Q: What does PBEsol give for AlTaO₄ (#65)?
A: The energy relative to the Pbcn phase is 50.50 meV per atom.

Task: estimate the rigid-ion Morse (force field) result for fluorite TiO₂ (#225).
Answer: energy relative to the Pbcn phase 584.3 meV per atom

Q: What does revPBE+D3 give for alpha-quartz GeO₂?
A: The energy relative to the Pbcn phase is 42.57 meV per atom.

Q: What does LDA give for MgH₂ (#205) (remark: doubtful: it includes the strain energy of another functional's geometry)?
A: The energy relative to the Pbcn phase is 19.63 meV per atom.

Q: What does PBE give for high-temperature clinoenstatite (MgSiO3) (C2/c)?
A: The energy relative to the Pbcn phase is 0.710 meV per atom.

Task: estimate the LDA result for cubic ZrO₂ (#225) (remark: doubtful: it includes the strain energy of another functional's geometry).
Answer: energy relative to the Pbcn phase -80.36 meV per atom

Task: estimate the PBE result for W2C (Pnnm) (remark: doubtful: it includes the strain energy of another functional's geometry).
Answer: energy relative to the Pbcn phase 5.17 meV per atom